Simulation summary

formula & space group & system & theory & result \\
\hline
Ga5AuTe8 & C2, no. 5 & antimony-on-tellurium substitution (site 2 of 4), sublattice concentration 1/16 & HSE & computed occupied-unoccupied gap 0.000 eV \\
Nb4BaO6 & P4/mmm, no. 123 & hydrogen-on-oxygen substitution (6-fold site), sublattice concentration 1/24 & r²SCAN & cell length a 4.201 Å; c lattice constant 8.173 Å; average bond length at the dopant site (2 nearest neighbors) 2.094 Å; ΔV/V (per-atom volumes) -0.085 % \\
AlCr4V & F-43m, no. 216 & neutral vanadium vacancy, 24-atom supercell & r2SCAN+rVV10 & N(E) within ~0.4 eV of EF 0.777 states/eV per atom \\
PdPt4Fe & P4/mmm, no. 123 & - & HSE & computed E_gap 0.00 eV \\
ZnKP & P63/mmc, no. 194 & (11-20) surface, 4.0 Å thick film & DFT-LDA & ionization energy 3.45 eV \\
CsCl-type CoSi & Pm-3m & Mo substituting for Co, 1 in 16 & r²SCAN & N(E) within ~0.4 eV of EF 0.286 states/eV per atom; spin polarization near EF -14.26 %; total spin magnetic moment of the cell 12.68 μ_B; maximum site-projected spin moment 1.001 μ_B \\
AuNaC2 & P4/mmm, no. 123 & (110) surface, 7.9 Å thick film & SevenNet-0 (machine-learned potential) & surface energy per unit area 0.14 J m⁻² \\
Al4Mg2Sr3 & C2/m, no. 12 & (010) surface, 9.6 Å thick film & BEEF-vdW & N(E) within ~0.2 eV of EF 0.627 states/eV per atom \\